Rb3Fe2Cl9 (space group P-3m1)
functional: r2SCAN+U+rVV10
energy of formation: -1.63 eV per atom

SrIr2Sb2 (space group C2/m)
functional: DFT-r2SCAN
energy of formation: -0.54 eV per atom

K3Cu2FeCl9 (space group P-3m1)
functional: r2SCAN+U
energy of formation: -1.42 eV per atom

CaPd4ZnSn2 (space group R-3m)
functional: DFT-r2SCAN
energy of formation: -0.61 eV per atom

C10H5ClO3 (space group P-1)
functional: r2SCAN+rVV10
energy of formation: -0.23 eV per atom

Sr2MnO3Br (space group P4/nmm)
functional: r2SCAN+U+rVV10
energy of formation: -2.66 eV per atom

VOF (vanadium(III) oxyfluoride) (space group P21/c)
functional: r2SCAN+U
energy of formation: -2.81 eV per atom

Ca2Ni4GeSi (space group P-3m1)
functional: DFT-r2SCAN
energy of formation: -0.49 eV per atom

YRu2RhB (space group P4/mmm)
functional: DFT-r2SCAN
energy of formation: -0.48 eV per atom

C8H13NO3 (space group P-1)
functional: r2SCAN+rVV10
energy of formation: -0.29 eV per atom

TlMnICl2 (space group P21/m)
functional: r2SCAN+U+rVV10
energy of formation: -1.19 eV per atom

SrAgAl2 (space group R3m)
functional: DFT-r2SCAN
energy of formation: -0.24 eV per atom

Ti4Nb2In3 (space group C2/m)
functional: DFT-r2SCAN
energy of formation: -0.14 eV per atom

PrPdI (space group P-3m1)
functional: r2SCAN+rVV10
energy of formation: -1.17 eV per atom

K2NaCaI5 (space group Cmc21)
functional: r2SCAN+rVV10
energy of formation: -1.67 eV per atom

MgGaVO4 (space group P41)
functional: r2SCAN+U
energy of formation: -2.57 eV per atom